Calculated properties

formula & symmetry & system & theory & remark & result \\
\hline
gaseous Sn(tBu)(NMe2)2⁻ & - & singlet, anion of: (tert-butyl)bis(dimethylamido)tin & ωB97X-D3(BJ) & - & centre-to-ligand Sn–C distance 2.269 angstrom; shortest centre–ligand Sn–N bond distance 2.114 angstrom; longest centre–ligand distance r$_{max}$(Sn–N) 2.143 angstrom; smallest carbon–tin–nitrogen angle 96 degrees; max. bond angle C-Sn-N 99 degrees; angle N-Sn-N 91 degrees \\
gas-phase dissociative electron attachment e⁻ + GaCl3(py) → GaCl2(py)⁻ (as loosely held pieces) + Cl & - & py: pyridine & ωB97M-V//ωB97X-D3(BJ) & not checked against measurements & 0 K thermochemical threshold energy 2.04 eV \\
Ru(0001) surface with a 1/4 ML p(2×2) oxygen adlayer in hcp hollow sites & - & surface Ru atom (bonded to 9 Ru; 1.2 Å below the surface's top heavy atom; one of 4 alike) & r2SCAN on r2SCAN+rVV10 geometries & - & Bader atomic charge q(Ru) in the electronic ground state 0.00 e; Bader atomic charge q(Ru) in the core-hole final state, hole charge counted -0.28 e \\
gas-phase reaction SnCl2(NMe3) → SnCl2 + NMe3 & - & - & a collision-limit estimate on CCSD(T)//PBE0-D3(BJ) & not checked against measurements & log10(k∞,max/s⁻¹) at 200 °C 5.7; log10(k∞,max/s⁻¹) at 300 °C 7.9; log10(k∞,max/s⁻¹) at 400 °C 9.4 \\
bare W(110) & - & reaction HfCp(OMe)3 → C8H13HfO3* + H* (by C-H scission; HfCp(OMe)3 = (cyclopentadienyl)trimethoxohafnium) at a full inhibitor layer of (dimethylamino)trimethylsilane (bound by SiMe3(NMe2) → SiC5H14N* + ½ H2; 2.0 per nm²), 1.48 nm² cell & rev-vdW-DF2//r2SCAN+rVV10 & not checked against measurements; the inhibitors move aside, over an unknown barrier & E$_{TS}$ relative to the separated reactants 0.54 eV; activation barrier relative to the adsorbed state 1.14 eV; increase in TS energy caused by the inhibitor, relative to the uninhibited surface, each at its best site 3.21 eV; reaction energy to the adsorbed products, relative to the separated reactants -0.73 eV \\
Cu$_{3}$Al & Pmmn & Cu-rich by 0.2 at.%, lattice parameter a smaller than b & PBEsol + transition-state theory with r2SCAN vibrations & the same calculation in r2SCAN missed its lab check on diffusion in compounds; leaves out a mechanism that could be faster; a lower path may exist & Arrhenius activation energy of the b-axis mass-transport diffusion coefficient of complete formula units (not a tracer coefficient) at 300 °C 2.58 eV; log10 of the mass-transport (not tracer) diffusion coefficient of whole formula units in cm²/s at 100 °C along the b axis -32.1; log10 of the mass-transport (not tracer) diffusion coefficient of whole formula units in cm²/s at 300 °C along the b axis -21.0; log10 of the mass-transport (not tracer) diffusion coefficient of whole formula units in cm²/s at 400 °C along the b axis -17.7 \\
AlEt3 adsorbed on α-cristobalite SiO2(101) with 2.4 OSiMe3 and 2.4 OH per nm² & - & non-dissociative adsorption, θ = 0.61 nm⁻² & rev-vdW-DF2//r2SCAN+rVV10 & not checked against measurements; distant slab atoms move, so it may depend on the cell's size; one of several forms of this termination; counts from the monomer, though the vapour can be largely dimers & ΔE$_{ads}$ (negative means binding) -0.82 eV \\
a free-standing (101) film of 8 cation layers cut from tetragonal (P42/nmc) HfO2 & - & indexed on a 3.6 × 3.6 × 5.2 Å cell, bare & r2SCAN+rVV10 & not checked against measurements & effective coordination number in cation layer 1 from the surface, averaged over both faces 6.2; effective coordination number in cation layer 2 from the surface, averaged over both faces 7.0; effective coordination number in cation layer 3 from the surface, averaged over both faces 6.9; effective coordination number in cation layer 4 from the surface, averaged over both faces 6.8 \\
Si–N bond cleavage in the silicon nitride cluster model Si(NH$_{2}$)$_{2}$(OH)-NHSiH$_{3}$ by HF with HCl in aqueous solution & - & associative reaction path, 1 M etchant as a preformed complex, 3 added explicit waters & LC-ωPBE-D3(BJ)/SMD//B3LYP-D4 & this method missed its lab check; the vibrations don't confirm a saddle & relative free energy of TS2 at 25 °C (Si-O bond formation, separated reactants taken as zero) -82.1 kJ mol⁻¹ \\
zinc blende GaAs & F$\bar{4}$3m & Gd atom occupying a Ga lattice site, neutral, defect concentration 1 × 10²⁰ cm⁻³ & HSE06 (partly with r2SCAN force constants) + T-matrix and Boltzmann transport & the same calculation in r2SCAN missed its lab check; from a small supercell, whose images affect the defect strongly & mean phonon-defect scattering rate at 0.5 THz (force-constant perturbation only) 0.17 ns⁻¹; mean phonon-defect scattering rate at 1 THz (force-constant perturbation only) 4.6 ns⁻¹; mean phonon-defect scattering rate at 1.5 THz (force-constant perturbation only) 180 ns⁻¹; mean phonon-defect scattering rate at 2 THz (force-constant perturbation only) 110 ns⁻¹; mean phonon-defect scattering rate at 3 THz (force-constant perturbation only) 49 ns⁻¹; mean phonon-defect scattering rate at 4 THz (force-constant perturbation only) 4.0 ns⁻¹ \\
perovskite SrTiO$_{3}$ supercell of 4 formula units with 1 Ti replaced by Sc and 1 H added interstitially & - & lowest-energy config. found, stress = 0, SG P1, pseudocubic a ≤ b ≤ c & PBEsol & the same calculation in r2SCAN+rVV10 missed its lab check; the cell is polar, so this may be a frozen ferroelectric's response; omits the quantum motion that keeps real SrTiO3 non-polar & frequency of the soft mode polarized along a 106 cm-1; soft-mode wavenumber along b 57 cm-1; polar soft-mode frequency ω$_{SM}$ along c 182 cm-1; relative contribution of the soft mode to the lattice dielectric constant along a 0.13; soft-mode share of the b-axis lattice permittivity 0.95; fraction of the c-axis ionic permittivity due to the soft mode 0.21 \\
the aqueous conversion of [Hf(C2H5O7P2)(OH)(H2O)3] (pentagonal bipyramidal, singlet, ligand bound by 3 phosphoryl O, protonated at alcohol O and phosphoryl O) to [Hf(C2H5O7P2)(OH)(H2O)4] (dodecahedral, singlet, ligand bound by 3 phosphoryl O, protonated at alcohol O and phosphoryl O) & - & balanced by liquid water; ligand, in any protonation state: 1-hydroxyethane-1,1-diphosphonate & LC-ωPBE-D3(BJ)/SMD//B3LYP-D4 with no outer waters & not checked against measurements & standard Gibbs energy change (ΔG°, 25 °C) 11.3 kJ mol⁻¹ \\
Be + Ba system (two neutral atoms in free space) & - & lowest-energy electronic state found & scalar-relativistic r2SCAN & - & HOMO energy at 0.9 Å -2.72 eV; HOMO energy at 1 Å -2.65 eV; HOMO energy at 1.1 Å -2.58 eV; HOMO energy at 1.2 Å -2.54 eV; HOMO energy at 1.3 Å -2.51 eV; HOMO energy at 1.4 Å -3.19 eV \\
amorphous ternary oxide containing indium and zinc in a mole ratio of 1 to 1 & - & O atom (neighbours Zn at 2.14 Å (which has 4 O), In at 2.22 Å (5 O), In at 2.26 Å (6 O), In at 2.28 Å (6 O); 3.08 Å from the defect) at an O vacancy (charge +1; the missing O was bonded to 4 In; nearest metals In at 1.9 Å, In at 2.2 Å, In at 2.7 Å, In at 2.7 Å and Zn at 3.1 Å) & r2SCAN & not checked against measurements; a learned potential made the glass; it may ionize in a larger cell; this form is never the stable one in HSE06 & ¹⁷O isotropic hfcc -43.8 MHz; smallest-magnitude principal value of the ¹⁷O hyperfine tensor -35.2 MHz; oxygen-17 principal hyperfine parameter A of intermediate magnitude -35.3 MHz; ¹⁷O hyperfine coupling A$_{zz}$ (largest-magnitude principal value) -61.1 MHz \\
gaseous CoF2(OH) & - & name: difluoro(hydroxo)cobalt & ωB97M-V//ωB97X-D3(BJ) & not checked against measurements & vertical ionisation energy (VIE) 12.01 eV; E(neutral) − E(anion) with both at the neutral equilibrium geometry 2.85 eV; EA_ad 3.38 eV; VDE (anion) 3.95 eV \\
Si substituting for Co at the Σ3 (112)[1-10] symmetric tilt grain boundary in fluorite CoSi2 & - & 0.96 solutes per nm² of boundary & r2SCAN & - & shortest Si–Co interatomic distance 2.26 angstrom; minimum Si-Si internuclear distance 2.42 angstrom; QTAIM (Bader) atomic charge of the Si solute -0.37 e; normal expansion relative to the clean grain boundary 0.06 angstrom \\